Crystal  System  Method  Remark  Short lattice constant of the pseudocubic cell [Å]  Intermediate pseudocubic lattice parameter [Å]  max(apc, bpc, cpc) [Å]
monoclinic (P21/c) Hf0.5Zr0.5O2 with La on 12.5% of the cation sites and compensating vacancies on 3.12% of the O sites  stress-free, one quasi-random Hf14Zr14La4O62 cell  HSE06  not checked against measurements  5.216  5.244  5.368
t-phase HfO2 (P42/nmc) with 6.25% Gd (cation-site basis) and 1.56% compensating O vacancies (O-site basis)  lattice-matched to the polar phase's (001) plane under -3% biaxial strain, own minimum-energy orientation, cation disorder from a single Hf30Gd2O63 SQS  LDA  not checked against measurements  4.846  5.043  5.140
P21/c HfO2 with 6.25% of the cations replaced by B, charge-balanced by O vacancies at 1.56% site concentration  stress-free, Hf30B2O63 SQS supercell, one configuration  PBEsol  not checked against measurements  5.100  5.136  5.300
tetragonal P42/nmc phase of ZrO2 with Gd (6.25% of cation sites) and Ti (3.12% of cation sites), charge-balanced by vacancies on 1.56% of the O sublattice  stress-free, Zr29Gd2TiO63 SQS supercell, one configuration  LDA  not checked against measurements  5.054  5.054  5.097
P21/c-phase HfO2 doped with phosphorus (12.5% of cation sites), charge-balanced by cation vacancies (3.12% of cation sites)  stress-free, Hf27P4O64 SQS supercell, one configuration  r2SCAN  not checked against measurements  5.123  5.135  5.318
Ca-substituted polar orthorhombic Hf0.5Zr0.5O2 with Ca on 3.12% of cation sites and 1.56% of the O sites vacant to compensate it  lattice-matched to the polar phase's (001) plane under -2% biaxial strain, own minimum-energy orientation, cation disorder from a single Zr16Hf15CaO63 SQS  PBEsol  not checked against measurements  4.938  5.140  5.267
O-deficient t-Hf0.5Zr0.5O2 (P42/nmc) with 1.56% of O sites vacant and uncompensated  stress-free, Hf16Zr16O63 SQS supercell, one configuration  LDA  not checked against measurements  5.015  5.015  5.103
HfO2:Sc,Nb (12.5 and 12.5 cat%, respectively) in the monoclinic P21/c phase  stress-free, Hf24Sc4Nb4O64 SQS supercell, one configuration  HSE06  not checked against measurements  5.100  5.149  5.283
ZrO2:Gd,Ta (6.25 and 6.25 cat%, respectively) in the monoclinic P21/c phase  stress-free, Zr28Gd2Ta2O64 SQS supercell, one configuration  LDA  not checked against measurements  5.095  5.195  5.243
antipolar Pbca phase of Hf0.5Zr0.5O2 with 3.12% Ti substitution on the cation sublattice  stress-free, Zr16Hf15TiO64 SQS supercell, one configuration  PBEsol  not checked against measurements  4.997  5.051  5.225
tetragonal P42/nmc phase of ZrO2 with Y (6.25% of cation sites) and Ti (3.12% of cation sites), charge-balanced by vacancies on 1.56% of the O sublattice  stress-free, Zr29Y2TiO63 SQS supercell, one configuration  r2SCAN+rVV10  not checked against measurements  5.099  5.099  5.171
antipolar Pbca phase of ZrO2 with 6.25% Ti substitution on the cation sublattice  lattice-matched to the polar phase's (001) plane under +3% biaxial strain, own minimum-energy orientation, cation disorder from a single Zr30Ti2O64 SQS  r2SCAN  not checked against measurements  4.900  5.204  5.446